Computed values

two-layer MoSSe stack with atomic planes Se, Mo, S, S, Mo, Se from bottom to top, under interlayer sliding from AbA BcB into AbA CaC stacking, anion sites in capitals, lowest plane first, at a biaxial strain of +4% | LDA (remark: not checked against measurements) | fixed lattice constant (a = (1 + ε)a$_{monolayer}$ at the applied strain ε) 3.309 Å | 2D elastic stiffness constant C$_{11}$ of the monolayer 100.4 N/m | 2D elastic stiffness constant C$_{12}$ of the monolayer 23.6 N/m